Calculated properties

SiH$_2$Cl$_2$ on O-precovered Ru(0001) (quarter monolayer, hcp hollows, 2×2 periodicity), 0.99 intact molecules per nm² by vdW-DF2 (remark: not checked against measurements; at best metastable, as a reacted form is lower in r2SCAN+rVV10) -> binding energy to the surface (negative if bound) -0.47 eV
bare Si(100), with buckled dimers (p(2×2)), Cl atom (bonded to Si of the surface; one of 2 alike) of reacted HfCl4 (split into Cl2Hf (on Si) and 2 × Cl (on Si)), coverage 0.85 per nm² by HSE06 ΔSCF on r2SCAN+rVV10 geometries (remark: its lab check passed, but had no case like this; other products may be lower) -> Cl 2p3/2 XPS peak position on a binding-energy scale zeroed at the adsorbate-free surface's vacuum level and calibrated with one measured line 203.85 eV
erbium-doped AlN, rocksalt phase, doping level 16.7% of cation sites, cell and ions relaxed to zero stress, single Al$_{40}$Er$_8$N$_{48}$ SQS cell by DFT (LDA) (remark: the same calculation in r2SCAN+rVV10 missed its lab check) -> energy relative to the wurtzite phase 251.5 meV per formula unit
GaInO$_4$Zn (R3m), silicon-on-indium substitution, ordered structure, charge state +1, phonon-carrier scattering neglected, defect concentration 1×10²⁰ cm⁻³, directionally averaged by PBEsol (partly with r2SCAN force constants) + T-matrix and Boltzmann transport (remark: the same calculation in r2SCAN missed its lab check on dopants that give free carriers; the defect's scattering is probably a little low; the real, disordered material conducts heat much less well) -> κ$_L$ (300 K, boundary MFP 20 nm) 4.90 W m-1 K-1, κ$_L$ (300 K, boundary MFP 100 nm) 8.51 W m-1 K-1, κ$_L$ (300 K, boundary MFP 1000 nm) 14.4 W m-1 K-1
beta-N$_4$Si$_3$ (P6$_3$/m), niobium-on-silicon substitution, +1 charge state, 1 × 10²⁰ defects per cm³, excluding phonon scattering by free carriers by PBEsol (partly with r2SCAN force constants) + T-matrix and Boltzmann transport (remark: the same calculation in r2SCAN missed its lab check on dopants that give free carriers; this method makes the pure crystal's conductivity far too high) -> average defect scattering rate of 2 THz phonons from mass contrast alone 1.0 ns⁻¹, average defect scattering rate of 3 THz phonons from mass contrast alone 8.3 ns⁻¹, average defect scattering rate of 4 THz phonons from mass contrast alone 29 ns⁻¹, average defect scattering rate of 6 THz phonons from mass contrast alone 140 ns⁻¹, average defect scattering rate of 8 THz phonons from mass contrast alone 76 ns⁻¹, average defect scattering rate of 12 THz phonons from mass contrast alone 56 ns⁻¹
α-cristobalite SiO2(101) with 4.9 single silanols per nm², reaction O-H* + TiBr4 → O-TiBr3* + HBr (first ligand exchange), 1.63 nm² cell by transition-state theory on HSE06-D3(BJ)//r2SCAN+rVV10 (remark: r2SCAN+rVV10 missed its lab check on barriers) -> decadic logarithm of the rate of passage over the barrier (s⁻¹ per empty site) starting from gas at 1 Torr and 100 °C 2.6, decadic logarithm of the rate of passage over the barrier (s⁻¹ per empty site) starting from gas at 1 Torr and 200 °C 2.0, decadic logarithm of the rate of passage over the barrier (s⁻¹ per empty site) starting from gas at 1 Torr and 300 °C 1.6, decadic logarithm of the rate of passage over the barrier (s⁻¹ per empty site) starting from gas at 1 Torr and 400 °C 1.3, log_10 k(100 °C) for barrier crossing by the adsorbed reactant (k in s⁻¹) 4.7, log_10 k(200 °C) for barrier crossing by the adsorbed reactant (k in s⁻¹) 6.2
bare Cu(111) surface, adsorbed atomic O, coverage 1.14 × 10¹⁴ cm⁻² by r2SCAN on r2SCAN+rVV10 geometries -> Φ_(surface+adsorbate) 5.10 eV
substrate-free HfO$_2$ film 8 cation layers thick, cut parallel to the (112) plane of the tetragonal P42/nmc crystal, hkl in the 3.6 × 3.6 × 5.2 Å cell setting, O → 2 F substitution at a coverage of 2 per 36 Å² on each surface by r2SCAN+rVV10 (remark: not checked against measurements; it may have no barrier to the lower form; only metastable; the k-mesh can miss a band edge) -> EA (bulk band edge, higher-vacuum-level surface) 4.39 eV, electron affinity E$_{vac}$ − E$_C$ (bulk E$_C$, lower of the two faces' vacuum levels) 4.36 eV
gas-phase ion-pair formation e⁻ + SnCl2(NEtMe) → SnCl2⁻ + NEtMe⁺ (rearranged) + e⁻ by B2GP-PLYP-D3(BJ)//ωB97X-D3(BJ) (remark: not checked against measurements) -> thermochemical threshold E$_{th}$(0 K) 4.68 eV
pristine Mo(110), reaction Mo(CO)6 → Mo(CO)6* (between the inhibitors) at a full inhibitor layer of butylamine (bound by BuNH2 → C4H10N* + ½ H2; 5.9 per nm²), less one molecule per cell,, 1.54 nm² periodic slab model by optB88-vdW//r2SCAN+rVV10 (remark: not checked against measurements; the top may be a constrained point on the way into the layer) -> apparent activation energy relative to the separated reactants 1.13 eV
dissociation step c-CH(O)CHCHCHCH(ad) → c-C5H5(ad) + O(ad) on tungsten (110) by rev-vdW-DF2 (remark: not checked against measurements) -> reaction energy relative to isolated adsorbed species, without coadsorbate interactions -1.51 eV
gas-phase oxygen transfer Ru(dmbd)(CO)2 + N2O → RuO(dmbd)(CO)2 + N2, dmbd: 2,3-dimethylbutadiene by ωB97X-D3(BJ) -> Ru Hirshfeld charge (first reactant) 0.30 e, N–O interatomic distance for the bond undergoing reaction in the second reactant 1.18 angstrom, Mayer bond order in reactant 2 of the N–O bond involved in the reaction 1.74, N Hirshfeld charge (reaction site, second reactant) 0.22 e
gas-phase reaction GeMe3(OiPr) → GeMe3 + OiPr by a collision-limit estimate on ωB97M-V//PBE0-D3(BJ) (remark: not checked against measurements) -> upper-limit estimate of log10(k$_∞$ / s⁻¹) at T = 200 °C -24.1, upper-limit estimate of log10(k$_∞$ / s⁻¹) at T = 300 °C -16.5, upper-limit estimate of log10(k$_∞$ / s⁻¹) at T = 400 °C -11.1
anatase TiO2 with 1 Mg for Ti and 1 O vacancy in 16 formula units, lowest arrangement found, stress-free, space group Pm, the ideal anatase cell's axes a ≤ b by r2SCAN+rVV10 (remark: this method missed its lab check; the cell is polar, so this may be a frozen ferroelectric's response) -> a-axis soft-mode frequency 204 cm-1, polar soft-mode frequency ω$_{SM}$ along b 252 cm-1, soft-mode frequency (E ∥ c) 322 cm-1, soft-mode fraction of the ionic dielectric tensor component ε$_{ion}$,aa 0.16, proportion of the ionic dielectric response along b arising from the soft phonon 0.44, soft-mode fraction of the ionic dielectric constant along c 0.25
amorphous indium zinc oxide with an atomic In:Zn ratio of 1:5, O atom (bonded to 1 In and 3 Zn; 3.20 Å from the defect) at an O vacancy (charge 0; the missing O was bonded to 3 In; nearest metals In at 1.8 Å, In at 1.9 Å, In at 2.3 Å, Zn at 3.1 Å and Zn at 3.2 Å) by HSE06 on r2SCAN geometries (remark: such values missed their lab check; a learned potential made the glass) -> ¹⁷O quadrupolar coupling constant C_Q 2.02 MHz
attack by two HF(aq) on the SiN_x model cluster Si(NH$_2$)$_3$-NHSiH$_3$ with rupture of the Si–N bond, with 3 extra water molecules treated explicitly, 1 mol L⁻¹ preassembled etchant, via an associative pathway by ωB97M-V/C-PCM//B3LYP-D4 (remark: this method missed its lab check) -> Gibbs free energy of the reactant complex relative to the separated reactants at 25 °C -5.7 kJ/mol, free energy of the Si–F bond-forming transition state TS1 relative to the isolated reactants at 25 °C 11.4 kJ/mol, relative free energy ΔG of the adduct IM1 at 25 °C (separated reactants taken as zero) -41.5 kJ/mol, free energy at 25 °C of the second activated complex (2 hydrogen transfers) relative to the sum of the individual reactant free energies -31.0 kJ/mol, ΔG(separated reactants → adduct Int2) at 25 °C -74.3 kJ/mol, G$_{rel}$ of the 3rd TS (Si-F bond-forming step, T = 25 °C, zero at separated reactants) -43.2 kJ/mol
amorphous Si2N2O, reaction Si-O + H2 → Si-H + H-O of one molecule with one Si-O bond, at the bond with the lowest transition state found by r2SCAN on r2SCAN+rVV10 geometries (remark: barely checked against measurements; a learned potential made the glass; probably about 0.2 eV too low, to judge by coupled cluster on molecules; the attacked bond doesn't fully break) -> ΔE‡ relative to the molecule's lowest minimum beside the bond 1.69 eV
4H-SiC(0001) surface functionalized with one OH at each top-layer Si site, surface O atom (bonded to Si, and to Hf of the adsorbate; level with the adsorbate-free surface's top heavy atom) beside the adsorbed product of the step O-H* + Hf(NMe2)4 → O-Hf(NMe2)3* + HNMe2, coverage 1.02 × 10¹⁴ cm⁻² by r2SCAN+rVV10 (remark: an idealized termination; the product may have lower forms) -> d_O-Si 1.61 angstrom, substrate–adsorbate bond distance d(O–Hf) 2.04 angstrom
dissociation of HN(CH$_3$)$_2$* into N(CH$_3$)$_2$* and H* on the Si-terminated (112) surface of tetragonal MoSi$_2$ precovered with 14.5 Si/nm², periodic surface cell of 1.24 square nanometres by r2SCAN+rVV10//rev-vdW-DF2 (remark: the same calculation in rev-vdW-DF2 missed its lab check on clean surfaces' barriers; the surface itself rearranges; the layer rearranges into a higher form than its reference, and a lower one may exist; the layer is metastable) -> activation barrier relative to the adsorbed reactant 0.75 eV
a shorted capacitor of polar (Pca21) HfO2 (111) between W-ended WN(0001) electrodes, 6 cation planes thick, NiAs-type WN strained to fit the film, abrupt single-domain model, polarization counted from cubic fluorite, planes counted from the interface that the polarization points away from by r2SCAN+rVV10 (remark: not checked against measurements; the electrode is strained by up to 5.0%) -> out-of-plane polar cation–anion displacement in cation layer 1 0.19 angstrom, out-of-plane polar cation–anion displacement in cation layer 2 0.20 angstrom, out-of-plane polar cation–anion displacement in cation layer 3 0.20 angstrom, out-of-plane polar cation–anion displacement in cation layer 4 0.20 angstrom, out-of-plane polar cation–anion displacement in cation layer 5 0.19 angstrom, out-of-plane polar cation–anion displacement in cation layer 6 0.24 angstrom
Al$_2$Pt$_3$Sr (P6/mmm), orientation-averaged, single crystal, diffuse surface scattering (p = 0) by PBEsol + a Boltzmann size-effect model (remark: not checked against measurements; its bulk resistivity comes from a calculation that missed its lab check; the lattice has imaginary phonons at 295 K in one or more functionals) -> ρ(295 K) of a square wire, w = h = 5 nm 76.5 μΩ·cm, ρ(295 K) of a square wire, w = h = 10 nm 47.9 μΩ·cm, ρ(295 K) of a square wire, w = h = 20 nm 33.3 μΩ·cm, ρ(295 K) of a square wire, w = h = 50 nm 24.6 μΩ·cm
H-terminated Ge(100)-(2×1) with one H per dimer atom, reaction Ge-H* + SiCl4 → Ge-SiCl3* + HCl (ligand exchange on a hydrogen-ended surface), 1.28 nm² simulation cell by transition-state theory on ωB97M-V//r2SCAN+rVV10 (remark: not checked against measurements) -> decadic logarithm of the rate per available site in 1/s, from the gas phase over the barrier, at 1 Torr and 100 °C -20.0, decadic logarithm of the rate per available site in 1/s, from the gas phase over the barrier, at 1 Torr and 200 °C -15.3, decadic logarithm of the rate per available site in 1/s, from the gas phase over the barrier, at 1 Torr and 300 °C -12.1, decadic logarithm of the rate per available site in 1/s, from the gas phase over the barrier, at 1 Torr and 400 °C -9.9, base-10 logarithm of the rate constant (s⁻¹) at 100 °C, with the adsorbed state as the initial state -14.2, base-10 logarithm of the rate constant (s⁻¹) at 200 °C, with the adsorbed state as the initial state -8.4
electron-impact fragmentation of NiCl(NH$_2$) gas into the cation Ni(NH$_2$)⁺ and the atomic anion Cl⁻ by B2GP-PLYP-D3(BJ)//ωB97X-D3(BJ) (remark: not checked against measurements) -> thermochemical threshold E$_{th}$(0 K) 7.80 eV
Rh (Fm$\bar{3}$m), diffusion of interstitial sulfur by RPBE on rescaled r2SCAN geometries (remark: not checked against measurements; the small cell strains the saddle, raising its energy) -> activation barrier for 3D migration neglecting zero-point vibrational energy 1.78 eV, E$_m$ for 3D diffusion (incl. r2SCAN ZPE) 1.76 eV